Computed values

* a Si dangling bond (backed by three O) with added F near the interface of SiO2 on Si(001) (model 4), 3.8 Å into the amorphous SiO2 from interface 1: hybrid DFT (HSE06) (remark: one site in one model; the site was built around H, so may be tight; a lower structure may be missing; not checked against measurements) F binding energy at fixed charge state q = 0 (free-atom reference, positive = bound) 6.93 eV, dissociation energy to release a free F atom with the Fermi level at the VBM of Si (positive if bound) 5.67 eV, binding energy Eb with respect to a free F atom (EF at Si mid-gap, Eb > 0 if bound) 6.23 eV, binding energy relative to an isolated F atom with the Fermi level at the Si conduction band minimum (positive = bound) 6.79 eV
* zinc-blende gallium arsenide [F-43m], Cl replacing As, charge +1, spin 1/2, about C3v symmetry, nucleus: Ga with 4 As at 2.45 Å, 4.0 Å from the atom with the most spin, mean of 3 alike: DD-PBE0 on HSE06 geometries (remark: this charge is never the stable one; the isotropic part lacks core polarization) A_iso(⁶⁹Ga) 164 MHz, dipolar hyperfine coupling T(⁶⁹Ga) (A∥ = A_iso + 2T) 4.85 MHz
* B20 CoSi(001) / about 10 Å of melt-quenched TiN / B20 CoSi(001) junction, min. energy over 3 small samples, stack read from bottom to top, orientation relationship: close-packed rows parallel: DFT (r2SCAN) (remark: this method missed its lab check; a learned potential made the glass; the film is partly ordered) rigid-separation work at the weakest cleavage plane 3.35 J m-2, relaxed W_sep, weakest rigid-cut plane 2.30 J m-2, rigid work of separation (between the lower CoSi and the TiN) 3.40 J/m², rigid work of separation (between the TiN and the upper CoSi) 3.35 J/m²
* the gas-phase dissociation dmamp⁻ → (CH3)2NCH2C(CH3)2⁻ + O, parent molecule: 1-dimethylamino-2-methyl-2-propoxyl radical: ωB97M-V//ωB97X-D3(BJ) (remark: not checked against measurements) E_diss at 0 K 5.79 eV
* ligand-dissociation step Ir(cyclo[CCHCHCHCH])(C₂H₄)₂* ⟶ Ir(C₂H₄)₂* + cyclo[CCHCHCHCH]* at the Ir(111) surface: optB88-vdW//rev-vdW-DF2 (remark: this method puts whole depositions too far uphill) reaction energy at infinite separation of the adsorbed species 0.60 eV
* the gas-phase oxidative addition Ir(acac)(CO) + SiH2Cl2 → IrH(SiHCl2)(acac)(CO), acac: acetylacetonate: PBE0-D3(BJ)//ωB97X-D3(BJ) (remark: the same calculation in ωB97M-V missed its lab check on transition metals' reaction enthalpies) reaction enthalpy ΔHr (298 K) -275.8 kJ mol⁻¹
* α-quartz silica [P3₂21], P replacing Si next to an interstitial F atom, charge +1, spin 1/2, about C1 symmetry, nucleus: O with 2 Si at 1.63 to 1.65 Å, 2.18 Å from the atom with the most spin: r2SCAN on HSE06 geometries (remark: HSE06, which gave the structure, may spread the hole too far; in a test radical the isotropic part was over 25% off the all-electron value) isotropic part of the ¹⁷O hyperfine tensor -70.3 MHz, anisotropic ¹⁷O hyperfine coupling constant b (A∥ = a + 2b) -35.7 MHz
* the gas-phase dissociative ionization e⁻ + SbCl2(NMe2) → SbCl(NMe2) + Cl⁺ + 2 e⁻: ωB97M-V//ωB97X-D3(BJ) (remark: not checked against measurements) 0 K thermochemical threshold energy 16.48 eV
* h-BN [P63/mmc], Ti on B's site, with the pure elements as reservoirs: r2SCAN+rVV10 with HSE06 band edges (remark: not converged with the cell's size; not checked against measurements) formation energy (EF = Eg/2) 2.99 eV, q minimizing the formation energy E_f(q) at EF = Eg/2 above the VBM 1 e
* homogeneous gas reaction SiH₂Cl₂ + H → SiH₂Cl + HCl (abstraction by H): ωB97X-D3(BJ) distance between the newly bonded H and Cl atoms in the second product 1.28 Å, Mayer bond index for the H-Cl bond formed in the second product 0.99
* free-standing (001) slab of polar orthorhombic (Pca21) Hf₀.₅Zr₀.₅O₂ with 6 cation layers, polar axis c, Hf and Zr in alternate planes, with 2 × (OH⁻ added on the positive face and H⁺ added on the negative face) per 26 Å² cell, faces named by its polarization as cut: r2SCAN on r2SCAN+rVV10 geometries (remark: not checked against measurements; the film left that phase as it relaxed, and what it became depends on the search) surface excess energy per unit area relative to the parent crystal and gaseous H₂O at 0 K, averaged over both sides 0.261 J m-2, relative energy (references: bulk monoclinic P21/c and free H₂O, 0 K) 127.0 meV per cation
* formation of [Bi(CH₃N₅)(OH)(H₂O)₅]²⁺ and 2 H₂O from [Bi(H₂O)₈]³⁺ and CH₂N₅⁻ in aqueous solution, ligand, in any protonation state: 5-aminotetrazolate: DLPNO-CCSD(T)/CBS//B3LYP-D4 plus ωB97M-V/SMD solvation with no outer waters (remark: the same calculation in ωB97M-V/SMD missed its lab check; the method's mean absolute error on like measurements is 9.5 log units) common logarithm of the equilibrium binding constant at 25 °C 10.4
* gadolinium-doped wurtzite Al₀.₇₅Sc₀.₂₅N (16.7% of cation sites), stress-free, single Al₂₈Sc₁₂Gd₈N₄₈ special quasirandom structure, lowest-barrier path found without constraints for polarization reversal in 48 formula units: HSE06 on r2SCAN+rVV10 geometries (remark: 4f levels left out) calculated energy gap (at the transition state) 3.6 eV
* diamond cubic silicon, monovacancy next to an interstitial O atom, spin magnetic moments of 1 and 0 μB in charge states +1 and 0, respectively: hybrid DFT (HSE06) (remark: a lower electronic state was found; from an extrapolated curve; such values missed their lab check) Franck–Condon relaxation energy in charge state +1 after a vertical transition from charge state 0 0.66 eV
* [MoCl₂(OH)₄]²⁻(aq), six-coordinate octahedral, total spin 1: B3LYP-D4/C-PCM with no outer waters r(O–H) for the most positive H 0.970 Å, zero-point energy 139.1 kJ mol⁻¹, number of atoms coordinated to Mo 6
* gaseous Sb(vinyl)2, name: divinylantimony: ωB97M-V//ωB97X-D3(BJ) energy of the relaxed cation relative to the cation at the neutral geometry -0.06 eV, anion energy change on optimisation from the neutral molecule's geometry -0.08 eV
* the reaction CH2NH2* → CH2NH* + H* on Ru(10-15): rev-vdW-DF2 (remark: this method missed its lab check) activation energy (Ea) relative to the adsorbed reactant state 1.06 eV
* Re_Zr defect in a free-standing 1T-ZrS₂ monolayer: r2SCAN+rVV10 stable defect charge q (EF = midgap) 0.00 e
* gas-phase dissociation VO(OiPr)3 → VO(OiPr)2 + OiPr: ωB97M-V//ωB97X-D3(BJ) (remark: not checked against measurements) dissociation energy at 0 K 3.55 eV
* gas-phase dissociation PhCHO → Ph + HCO, parent molecule: benzaldehyde: PBE0-D3(BJ)//ωB97X-D3(BJ) (remark: not checked against measurements) dissociation energy at 0 K 4.18 eV
* antipolar Pbca ZrO₂ (011) slab in vacuum (3 cation layers), indices defined for lattice constants 10.1, 5.3, 5.1 Å, nothing adsorbed: r2SCAN+rVV10 (remark: not checked against measurements; the film left that phase as it relaxed, and what it became depends on the search) mean cation–O bond length for 2-coordinate O at the surface 1.97 Å, ⟨q_Bader⟩ of surface O_2c -1.23 e, mean cation–O bond length for 3-coordinate O at the surface 2.17 Å, ⟨q_Bader⟩ of surface O_3c -1.34 e
* wurtzite Al0.75Sc0.25N with Y on 16.7% of the cation sites, (0001) film at -3% biaxial strain, one quasi-random Al28Sc12Y8N48 cell: DFT (LDA) (remark: the same calculation in r2SCAN+rVV10 missed its lab check) ε∞,⊥ 5.70, high-frequency relative permittivity ε∞ along c 5.87
* aqueous cleavage of the P-O bond of PO(OH)2-OSi(OH)3 (a cluster model of phosphosilicate glass) by F⁻, 3 further explicit waters, etchant at 1 mol/L, an alternative to the lowest path found, dissociative path: ωB97M-V/C-PCM//B3LYP-D4 (remark: this method missed its lab check; rough, as a constrained structure stands in for a saddle) Gibbs energy of activation at 25 °C taken as the largest increase from the reactants or any preceding minimum 152.5 kJ mol⁻¹
* full-Heusler Ni₂TiSn, r2SCAN-optimized geometry: r2SCAN + SOC (remark: the lattice has imaginary phonons at 295 K in one or more functionals) ballistic conductance per unit area across the (001) plane 0.561 ×10¹⁵ S/m², ballistic conductance per unit area across the (110) plane 0.575 ×10¹⁵ S/m², ballistic conductance per unit area across the (111) plane 0.599 ×10¹⁵ S/m²
* aqueous cleavage of the Si-O bond of SiH-O at a corner of the cage Si4O6, whose other corners bear H (a cluster model of hydrogen silsesquioxane) by water (helped by H3PO4), 3 added explicit waters, c(etchant) = 1 mol/L, along the associative path: r2SCAN-D4/SMD//B3LYP-D4 (remark: this method missed its lab check) Gibbs energy of the third reaction intermediate (adduct) minus the summed Gibbs energies of the individual reactants at 25 °C 35.1 kJ mol⁻¹, Gibbs energy of the fourth transition state relative to the separated reactants (Si-O breaks and 3 H transfers, 25 °C) 42.1 kJ/mol, relative Gibbs energy of the post-reaction complex (25 °C, separated reactants as zero) -66.5 kJ mol⁻¹
* gas-phase ion-pair formation e⁻ + ZrCp2Me2 → ZrCp2Me⁺ + CH3⁻ + e⁻: r2SCAN-D4//ωB97X-D3(BJ) (remark: not checked against measurements) 0 K thermochemical threshold energy 8.30 eV
* the gas-phase dissociative ionization e⁻ + HNCO → HNC + O⁺ + 2 e⁻, parent molecule: isocyanic acid: CCSD(T)//ωB97X-D3(BJ) 0 K thermochemical threshold energy 19.15 eV
* C11b MoSi2(110) / 4 atomic planes of hcp Ru(0001) / C11b MoSi2(110) junction, listed bottom to top, 1:3:1 surface-cell match, strain ≤ 2.4%, close-packed rows parallel: DFT (r2SCAN) (remark: this method missed its lab check; an idealized interface) work of adhesion of the interface between Ru and the upper MoSi₂ 4.55 J m-2
* In-Ga-Zn oxide (amorphous, 1:1:2 metal atomic ratio), In atom (bonded to 5 O; to 6 O without the defect; 2.42 Å from the defect) at an O vacancy (charge +2; the missing O was bonded to 1 In, 1 Ga and 2 Zn; nearest metals Zn at 2.4 Å, In at 2.4 Å, Zn at 2.6 Å, Ga at 2.8 Å and Ga at 3.6 Å): HSE06 on r2SCAN geometries (remark: such values missed their lab check, which had only other elements; a learned potential made the glass; includes a lasting rearrangement of the glass) QCC C_Q for In-115 -363 MHz
* SrHgPb [P6₃mc], r2SCAN-optimized geometry: r2SCAN + SOC + Boltzmann transport with a constant mean free path (remark: not checked against measurements) three-axis average of the transverse orbital MR at a field-mean free path product of 100 T nm 4.5 %, three-axis average of the transverse orbital MR at a field-mean free path product of 1000 T nm 150 %, orbital magnetoresistance with field parallel to current (average of three axes, B times mean free path = 100 T nm) 1.3 %, orbital magnetoresistance with field parallel to current (average of three axes, B times mean free path = 1000 T nm) 18 %
* β-phase PbF₂(111), reaction Pb(OCH3)* + F* → Pb vacancy + PbF(OCH3)(g) at a top Pb atom (originally bonded to 7 F), 1.35 nm² slab cell: HSE06-D3(BJ)//r2SCAN+rVV10 (remark: not checked against measurements; the vacancy's form may be peculiar to r2SCAN+rVV10) etch product desorption energy 2.79 eV
* monoclinic (P21/c) HfO2 with Y on 6.25% of the cation sites, Gd on 6.25% of the cation sites and compensating vacancies on 3.12% of the O sites, stress-free, one quasi-random Hf28Y2Gd2O62 cell: DFT (r2SCAN) (remark: not checked against measurements) minimum pseudocubic lattice parameter 5.164 Å, middle pseudocubic lattice parameter 5.209 Å, largest pseudocubic lattice parameter 5.326 Å